Simulation summary

r2SCAN+rVV10 predicts that the reaction Ge-H* + SiMe3(NMe2) → Ge-SiMe3* + HNMe2 (SiMe3(NMe2) = (dimethylamino)trimethylsilane) on Si0.5Ge0.5(100)-(2×1) with the dangling bond of each dimer atom saturated by one H (1.22 nm² cell) (remark: this method missed its lab check on barriers; one random arrangement of the alloy) has an activation barrier from the adsorbed state of 0.90 eV and a ΔETS (vs. separated reactants) of 0.43 eV.
HSE06-D3(BJ)//r2SCAN+rVV10 predicts that the reaction O-H* + SiH4 → O-SiH3* + H2 on amorphous HfO2 with 6.7 OH per nm² (1.19 nm² cell) (remark: r2SCAN+rVV10 missed its lab check on barriers; one patch of a glass that a learned potential made) has an activation barrier from the adsorbed state of 0.95 eV and a ΔETS (vs. separated reactants) of 0.44 eV.
HSE06-D3(BJ)//r2SCAN+rVV10 predicts that the reaction N-Hf(NH2)2(NMe2)* + NH3 → N-Hf(NH2)3* + HNMe2 (co-reactant's ligand exchange; following N-H* + Hf(NMe2)4 → N-Hf(NMe2)3* + HNMe2 and then N-Hf(NMe2)3* + NH3 → N-Hf(NH2)(NMe2)2* + HNMe2 and then N-Hf(NH2)(NMe2)2* + NH3 → N-Hf(NH2)2(NMe2)* + HNMe2; the grafted Hf is bonded to one N, one NH and one NH2 of the surface) on β-Si3N4(0001) with 6.0 NH2 and 6.0 NH per nm² (1.50 nm² cell) (remark: r2SCAN+rVV10 missed its lab check on barriers) has an activation energy from the adsorbed state of 0.88 eV, a relative energy of the transition state (zero = separated reactants) of 0.14 eV, a ΔE‡_rev (adsorbed products) of 0.60 eV and an overall reaction barrier, maximum energy rise from any state to a subsequent state, including product desorption of 0.98 eV.
rev-vdW-DF2//r2SCAN+rVV10 predicts that the reaction O-H* + GeCl4 → O-GeCl3* + HCl on OH-terminated amorphous SiO2 (4.1 OH nm⁻²) (1.45 nm² cell) (remark: r2SCAN+rVV10 missed its lab check on barriers; a higher saddle may lie on the way; one patch of a glass that a learned potential made; the adsorbed and transition states count from slightly different forms of the surface; the slab has a lower form) has an activation barrier from the adsorbed state of 1.03 eV.
HSE06-D3(BJ)//r2SCAN+rVV10 with a ωB97M-V cluster correction gives the etch step (*Si)2(*SiF)SnF + HF(g) → (*Si)2SnF2 + *SiHF (HF breaking the Sn-Si dimer bond; Sn in place of the reacting Si atom) on fluorine-passivated Si(100)-2×1 surface with one fluorine atom on each dimer atom (1.18 nm² cell) (remark: r2SCAN+rVV10 missed its lab check on barriers) an activation energy from the adsorbed state of 1.33 eV, a transition state energy ETS referenced to the free reactants of 1.02 eV and an Ea (reverse) of 1.59 eV.
HSE06-D3(BJ)//r2SCAN+rVV10 gives the reaction PH3(g) → PH2* + H* (dissociative adsorption) at neighbouring atoms of two dimers in one row (bare Ge and bare Ge) on clean Ge(001)-2×1 (2.56 nm² cell) (remark: r2SCAN+rVV10 missed its lab check on barriers) an activation energy from the adsorbed state of 0.75 eV, a relative energy of the transition state (zero = separated reactants) of -0.38 eV and an energy barrier of the reverse step of 0.99 eV.
RPBE//r2SCAN+rVV10 gives the reaction C5H5* + H* → CpH (ligand's removal by adsorbed hydrogen; following CpH → C5H5* + H*) on bare Ir(111) (1.02 nm² cell) (remark: not checked against measurements) an Ea of 0.84 eV, a ΔE‡_rev (adsorbed products) of 0.40 eV and an overall reaction barrier, maximum energy rise from any state to a subsequent state, including product desorption of 0.89 eV.
rev-vdW-DF2//r2SCAN+rVV10 predicts that the reaction SiH4 → SiH3* + H* on clean copper (111) surface (0.88 nm² cell) (remark: r2SCAN+rVV10 missed its lab check on barriers; the saddle may be that of another motion) has an activation barrier from the adsorbed state of 0.02 eV, a ΔETS (vs. separated reactants) of -0.19 eV and a highest barrier measured from an on-path minimum of 0.10 eV.
rev-vdW-DF2//r2SCAN+rVV10 predicts that the reaction O-SiH2I* + H2O → O-SiH2(OH)* + HI (co-reactant's ligand exchange; following O-H* + SiH2I2 → O-SiH2I* + HI; the grafted Si is bonded to one O of the surface) on amorphous InGaZnO4 with a surface OH concentration of 6.9 per nm² (1.16 nm² cell) (remark: r2SCAN+rVV10 missed its lab check on barriers; a higher saddle may lie on the way; a lower path may exist; one patch of a glass that a learned potential made) has a reaction barrier starting from an intermediate, E_act of 0.94 eV, a relative energy of the transition state (zero = separated reactants) of -0.04 eV, a reverse activation energy from an intermediate of 1.39 eV and an overall reaction barrier, maximum energy rise from any state to a subsequent state, including product desorption of 1.37 eV.
optB88-vdW//r2SCAN+rVV10 predicts that the reaction CoCp(CO)2 → C7H4CoO2* + H* (by C-H scission; CoCp(CO)2 = dicarbonyl(cyclopentadienyl)cobalt) on bare Ru(0001) (1.01 nm² cell) (remark: r2SCAN+rVV10 missed its lab check on barriers; a lower path may exist) has an activation barrier from the adsorbed state of 0.72 eV and a ΔETS (vs. separated reactants) of -2.42 eV.
rev-vdW-DF2//r2SCAN+rVV10 predicts that the etch step *MoBr2 + *Br → MoBr3(g) (the Mo is an adatom, and takes Br from the terrace) on Mo(110) with 0.9 Br per nm² on its terrace (1.12 nm² cell) (remark: not checked against measurements; a higher saddle may lie on the way; other bonds change too; the saddle may be that of another motion) has an Ea of 0.67 eV and a barrier for the reverse step, starting from the adsorbed products of 0.12 eV.
r2SCAN+rVV10 predicts that the etch step *WF2 + *F → WF3(g) (the W is an adatom, and takes F from the terrace) on W(110) bearing 0.9 terrace F per nm² (1.13 nm² cell) (remark: not checked against measurements; a higher saddle may lie on the way) has an Ea of 0.79 eV and a barrier for the reverse step, starting from the adsorbed products of 0.73 eV.
optB88-vdW//r2SCAN+rVV10 gives the reaction C4H11Si* + H* → C4H10 + H2Si* at a full inhibitor layer of butylsilane (bound by SiH3(nBu) + H* → SiC4H11* + H2; 2.7 per nm²) on amorphous Al2O3 with 7.2 OH per nm² (1.11 nm² cell) (remark: r2SCAN+rVV10 missed its lab check on layers' densities and losses; one patch of a glass that a learned potential made; the slab has a lower form) an Ea of 1.73 eV, a reaction energy with products adsorbed of -0.55 eV, a ΔE_rxn (separated products) of 0.25 eV and a byproduct desorption energy, E_des of 0.80 eV.
rev-vdW-DF2//r2SCAN+rVV10 predicts that the reaction O-H* + RuCp2 → O-Ru(C5H5)* + CpH (RuCp2 = bis(cyclopentadienyl)ruthenium) on OH-terminated amorphous TiO2 (4.1 OH nm⁻²) (1.46 nm² cell) (remark: r2SCAN+rVV10 missed its lab check on barriers; one patch of a glass that a learned potential made) has an activation barrier from the adsorbed state of 1.52 eV and a ΔETS (vs. separated reactants) of 0.59 eV.
rev-vdW-DF2//r2SCAN+rVV10 gives the reaction Ge (adatom) + In (top layer) → Ge (top layer) + In (adatom) (an adatom's exchange into the top layer) on InN(11-20) surface without adsorbates (1.40 nm² cell) (remark: not checked against measurements) an Ea of 0.68 eV and a reverse activation energy from an intermediate of 2.03 eV.
HSE06-D3(BJ)//r2SCAN+rVV10 gives the reaction WF6 → WF5* + F* (with one of the surface's OH pulled off it and onto the W in the product's settled form, so that the unit has no bond to the surface) on Cu2O(100) with a bridging OH density of 5.6 nm⁻², as a model of the native oxide on Cu (1.43 nm² cell) (remark: r2SCAN+rVV10 missed its lab check on barriers; a lower path may exist) an activation barrier from the adsorbed state of 1.12 eV and a ΔETS (vs. separated reactants) of 0.44 eV.
r2SCAN+rVV10 gives the etch step *NbO + *Cl → NbOCl(g) (the Nb is an adatom, and takes Cl from the terrace) on Nb(110) bearing 0.8 terrace Cl per nm² (1.23 nm² cell) (remark: not checked against measurements; the saddle may be that of another motion) an Ea of 0.47 eV and a reverse activation energy from an intermediate of 0.26 eV.
rev-vdW-DF2//r2SCAN+rVV10 predicts that the reaction MoCp2H2 → MoH(C5H5)2* + H* (MoCp2H2 = bis(cyclopentadienyl)dihydridomolybdenum) on amorphous MoO3 with 4.1 OH per nm² (a model of molybdenum's native oxide) (1.46 nm² cell) (remark: r2SCAN+rVV10 missed its lab check on barriers; one patch of a glass that a learned potential made; the path was followed in a higher electronic state) has an activation barrier from the adsorbed state of 0.89 eV and a ΔETS (vs. separated reactants) of -0.78 eV.
RPBE//r2SCAN+rVV10 gives the reaction C6H9* + H2O → hexyne + OH* at a full inhibitor layer of 3-hexyne (bound by hexyne → C6H9* + ½ H2; 2.8 per nm²) on bare TiN(100) (1.78 nm² cell) (remark: r2SCAN+rVV10 missed its lab check on layers' densities and losses) an activation barrier from the adsorbed state of 0.25 eV, a ΔETS (vs. separated reactants) of 0.14 eV, a reaction energy to the adsorbed products, relative to the separated reactants of -0.84 eV, a reaction energy from the separated reactants to the separated products of -1.74 eV and a byproduct desorption energy, E_des of -0.90 eV.